* 4H-SiC [P63mc], Mg on Si's site next to Ti on Si's site, in its lowest form at each charge: r²SCAN (remark: the spin is unsure; not checked against measurements) lowest principal elastic dipole moment at charge 0 (positive sign: defect expands the lattice) 15.2 eV, intermediate eigenvalue of the elastic dipole tensor in charge state 0 (positive for lattice expansion) 17.8 eV, maximum eigenvalue of the elastic dipole tensor P_ij for q = 0 (positive = expansive) 21.2 eV
* α-Al2O3 [R-3c], Mg–vacancy defect pair (Mg_Al–V_Al), lowest-energy configuration for each charge state: DD-r2SCAN (remark: the spin is unsure; the supercell may bias an open shell's anisotropy; not checked against measurements) algebraically smallest eigenvalue of P_ij, the elastic dipole tensor, in the -1 charge state with E_F at the valence-band edge (positive if the crystal expands) -2.2 eV, middle eigenvalue of the elastic dipole tensor, charge state -1, E_F at the valence band maximum (positive for lattice expansion) 13.6 eV, elastic dipole tensor, max. principal value (q = -1, E_F at VBM, > 0 for expansion) 21.2 eV
* ferroelectric orthorhombic HfO2, La–Ta defect pair (La_Hf–Ta_Hf), lowest-energy configuration for each charge state: HSE (remark: the supercell may bias an open shell's anisotropy; not checked against measurements) algebraically smallest eigenvalue of P_ij, the elastic dipole tensor, in the -3 charge state with E_F at the valence-band edge (positive if the crystal expands) 15.1 eV, middle eigenvalue of the elastic dipole tensor, charge state -3, E_F at the valence band maximum (positive for lattice expansion) 20.2 eV, elastic dipole tensor, max. principal value (q = -3, E_F at VBM, > 0 for expansion) 39.3 eV